DFT results

Formula  System  Theory  Remark  Isotropic ⁶⁹Ga hyperfine coupling a [MHz]  Axial ⁶⁹Ga hyperfine coupling b (A∥ = a + 2b) [MHz]
GaN  V_Ga–H_i complex, charge 0, spin 1, about Cs symmetry, nucleus: Ga with 4 N at 1.93 to 1.94 Å, 1.94 Å from the atom with the most spin, mean of 2 alike  PBEsol on HSE06 geometries  the isotropic part lacks core polarization  -38.9  1.78